Computed values

Al2AsP (P3m1), +1.5% biaxial strain in the (10-10) plane
functional: HSE06@PBE
calculated band gap: 2.18 eV

Nb2W2Se5Te3 (P3m1)
functional: rev-vdW-DF2
energy of formation: -0.51 eV/atom

Ba2SbF (P4/mmm)
functional: DFT-PBEsol
volume: 33.6 Å³/atom

cubic WO₃ (Pm3̄m, no. 221), +0.8% biaxial strain in the (001) plane
functional: DFT-PBEsol
remark: without LO-TO splitting
top optical phonon: 579 cm-1

rhombohedral MgZnSe₂ (R3̄m, no. 166)
functional: DFT (LDA)
volume: 18.7 Å³/atom

trigonal LiInI₄ (P3̄m1, no. 164)
functional: PBE+D3(BJ)
density of states within about 0.4 eV of the Fermi level: 0.659 states/eV per atom

rock-salt InN (Fm-3m)
functional: DFT-PBEsol
remark: doubtful
density of states at the Fermi level: 0.006 states/eV per atom

GeSi2N4 (Imma), -0.8% biaxial strain in the (001) plane
functional: GFN1-xTB (tight binding)
energy relative to the unstrained cell: 1.665 meV/atom
mean in-plane stress, positive in tension: -3.587 GPa

trigonal AlW (P3m1, no. 156)
functional: DFT-PBE
density of states within about 0.2 eV of the Fermi level: 0.657 states/eV per atom

tetragonal EuH₂ (P4₂/mnm, no. 136)
functional: DFT-r2SCAN
remark: doubtful: it includes the strain energy of another functional's geometry
energy of formation: -0.48 eV/atom

K2WAgF6 (Fm-3m)
functional: DFT-PBE
volume: 18.4 Å³/atom

β-HgS (F-43m)
functional: DFT (LDA)
longitudinal speed of sound in a polycrystal: 3.325 km/s
transverse speed of sound in a polycrystal: 1.428 km/s
elastic Debye temperature: 164.7 K
measured: HgS (cinnabar, P3121): longitudinal speed of sound 2.4 km/s, transverse speed of sound 1.27 km/s; HgS (phase not stated): Debye temperature 152 K (calorimetric, extrapolated to 0 K)

rhombohedral CsLiNb₂O₆ (R3, no. 146)
functional: DFT-PBE
energy of formation: -2.57 eV/atom

trigonal AlB₂N₂P (P3m1, no. 156)
functional: SCAN
mean electron mass: 0.39 m_e

monoclinic NiMo₃ (P2/m, no. 10), on the lattice of WMo3
functional: DFT-PBE
calculated band gap: 0.00 eV

orthorhombic PdNi₇ (Pmmm, no. 47)
functional: DFT (LDA)
net moment: 0.58 μB/atom

orthorhombic LiFeAsO₄ (Pnma, no. 62), on the lattice of LiFePO4
functional: rev-vdW-DF2
net moment: 0.57 μB/atom

trigonal Sn₂SSe₃ (P3̄m1, no. 164)
functional: HSE06@PBE
remark: doubtful: the k-points may have missed a band edge, or a crossing of bands
calculated band gap: 1.31 eV

hexagonal W₂Mn₃Si (P6₃/mmc, no. 194), -3.6% uniaxial strain along [0001], other dimensions held
functional: AM05
density of states within about 0.4 eV of the Fermi level: 1.121 states/eV per atom
spin polarisation near the Fermi level: 22.24 %
largest spin moment on one atom: 1.050 μB

tetragonal EuSrVO₄ (I4mm, no. 107), +2% uniaxial strain along [100]
functional: DFT-PBEsol
lattice constant c: 12.32 Å
density: 6.582 g/cm³
mean distance to the nearest neighbour: 2.066 Å
shortest distance from V to its first shell of neighbours: 1.883 Å
longest distance from V to its first shell of neighbours: 2.026 Å
mean transverse strain: -0.492 %

trigonal Cd₆S₅Se (P3m1, no. 156), -0.8% biaxial strain in the (10-10) plane
functional: optB88-vdW
volume: 26.6 Å³/atom

trigonal MgZnO₂ (P3m1, no. 156), P3m1 order with 50% unlike pairs
functional: rigid-ion Morse (force field)
volume: 11.8 Å³/atom

hexagonal CoSi (P6₃/mmc, no. 194), started as wurtzite
functional: DFT (LDA)
density of states within about 0.2 eV of the Fermi level: 0.807 states/eV per atom
energy relative to the P213 structure: 748.5 meV/atom

monoclinic Mg₆O₅S (P2/m, no. 10), -1.5% uniaxial strain along [010]
functional: DFT-PBEsol
mean electron mass: 0.32 m_e